Computed values

Formula	Space group	Case	Functional	Remark	Result
orthorhombic NbVN2	No. 26	-	SevenNet-0 (machine-learned potential)	-	energy of formation -0.9 eV/atom
monoclinic PbSi5	No. 12	under biaxial strain of -1.2% in the (001) plane	r2SCAN	-	volume 22 Å³/atom
tetragonal ZnSc4Zr	No. 123	-	r2SCAN	-	density 4.112 g/cm³; mean distance to the nearest neighbour 3.023 Å; lattice constant a 3.265 Å; lattice constant c 12.75 Å; mean distance from the Zn site to its 12 nearest neighbours 2.995 Å
AlZr2Ti	P4/mmm	-	PBEsol+DMFT	-	largest lasting moment of a d shell in the paramagnet 0.195 μB; largest instantaneous moment of a d shell 1.650 μB; mass enhancement of the quasiparticles 1.087
Al5AsSb4	R3m	+1% uniaxial strain along [1-100]	PET-OMat-S (machine-learned potential)	without LO-TO splitting	top optical phonon 347 cm-1
tetragonal LaRu2GeP	No. 107	-	PET-OMat-S (machine-learned potential)	-	shear modulus (Hill average) 73.66 GPa; Young's modulus (Hill average) 183.0 GPa; elastic constant C11 242.6 GPa; elastic constant C12 104.5 GPa; elastic constant C13 69.52 GPa; elastic constant C33 143.8 GPa
ZrTiPt	P4/nmm	-	r2SCAN	-	volume 18 Å³/atom
rhombohedral Mg2Cd3S5	No. 160	under biaxial strain of +0.75% in the (0001) plane	AM05	-	energy relative to the unstrained cell 0.860 meV/atom; mean in-plane stress, positive in tension 0.735 GPa